DFT results

According to SCAN, Zn5S2Se2Te (#119) has a CBM effective mass of 0.14 m0.
At the r²SCAN+D3(BJ) level, Al4Te2SeS (#156) (remark: doubtful: it includes the strain energy of another functional's geometry) shows a heat of formation of -0.61 eV/atom.
According to GW (G0W0 from PBE), monoclinic NaOH (#11) has a calculated Eg^dir of 5.934 eV.
At the MACE-MPA-0 (machine-learned potential) level, Co3PdGeSi3 (#146) (-3.6% uniaxial strain along [0001]) shows a strain-induced change in total energy of 12.97 meV/atom and an applied uniaxial stress (σ > 0 for tension) of -9.885 GPa.
At the SevenNet-0 (machine-learned potential) level, TaNb2MoCo8 (#156) shows a G_VRH of 50.56 GPa, an E_VRH of 141.0 GPa, an elastic stiffness constant C11 of 304.2 GPa, an elastic stiffness constant C12 of 186.4 GPa, an elastic stiffness constant C13 of 178.8 GPa and an elastic stiffness constant C33 of 307.6 GPa.
At the PBE level, Na2AlBC2 (P-6m2) (at 6 GPa) shows a calculated electronic band gap of 0.00 eV.
At the PW91 level, HfZrO4 (P-4m2) (+1.6% biaxial strain in the (001) plane) shows a calculated Eg^dir of 4.067 eV.
According to PBE, In3GaTe2Se2 (#22) (+1.5% biaxial strain in the (010) plane, other dimensions held) (remark: doubtful: the gap is so narrow that the bands may be crossed or inverted) has a calculated electronic band gap of 0.06 eV.